Computed values

| Formula | Case | Theory | Remark | Result |
|---|---|---|---|---|
| (101) surface of α-cristobalite SiO<sub>2</sub> with 4.9 Q³ silanols/nm² | band of the Si-O stretch of OH bonded to Si (mixed with the bend of OH bonded to Si; motion of the slab's own bonds; the higher in wavenumber of 2 such; one mode per cell) at the reacting site before the step O-SiMe3* + SiH2(NEt2)2 → O-SiH2(NEt2)* + SiMe3(NEt2) (earlier: SiMe3(NMe2) binds at O-H and loses NMe2 as HNMe2), 1.6 nm² surface cell | rev-vdW-DF2 | such values missed their lab check in r2SCAN+rVV10 | harmonic wavenumber 928 cm-1 |
| hydroxylated monoclinic HfO2(-111), with 2.3 terminal OH and 2.3 bridging OH per nm² | Cl atom (in Cl4W; bonded to W, and to Hf of the surface; Cl-W 2.64 Å, Cl-surface Hf 2.59 Å) of the adsorbed product of the step O-H* + WCl5 → O-WCl4* + HCl, coverage 0.76 per nm² | PBEsol ΔSCF on r2SCAN+rVV10 geometries | not checked against measurements; the product may have lower forms | core-level Cl 2p3/2 binding-energy shift (relative to Cl bonded to H in gaseous HCl) -3.70 eV |
| clean α-Al<sub>2</sub>O<sub>3</sub>(0001) | surface Al atom (bonded to 3 O, and to N of the adsorbate; 0.3 Å above the adsorbate-free surface's top heavy atom) beside intact adsorbed MeNH2, adsorbate coverage of 0.73 per nm² | HSE06 ΔSCF on r2SCAN+rVV10 geometries | its calibration, in a metal, may not carry over | core-level Al 2p3/2 binding energy (from the vacuum level of the adsorbate-free surface, calibrated to one measured line) 78.22 eV |
| 4H-carborundum | Zn atom occupying a Si lattice site (ZnSi), at a hexagonal (h) Si lattice site, total spin moment 1 μB in the -1 charge state and 0 μB in the -2 charge state | HSE06 | such energies were too low in their lab check | vertical emission energy if radiative (electron capture at charge -1) 1.49 eV; vertical photoionization energy (electron release from charge -2) 2.23 eV; vertical emission energy if radiative (hole capture at charge -2) 0.91 eV; vertical photoionization energy (hole release from charge -1) 1.65 eV |
| decomposition of CH<sub>3</sub>OH* to CH<sub>2</sub>OH* + H* over Ru(0001) in the presence of coadsorbed cyclopentadienyl (Cp) at 1.3 nm⁻² | supercell area of 1.59 nm² | optB88-vdW//rev-vdW-DF2 | the same calculation in rev-vdW-DF2 missed its lab check on clean surfaces' barriers; any barrier to entering the layer is left out | energy of the transition state relative to the gas-phase reactant 0.09 eV |
| bare Co(0001) surface | ordered monolayer of the alcohol C18H38O (R-OH → RO* + ½ H2, R = octadecyl), Γ = 3.81 molecules nm⁻², 1/cell | optB88-vdW on rev-vdW-DF2 geometries | not checked against measurements; noisy by about 0.05 eV | work function of the uncoated surface 5.24 eV |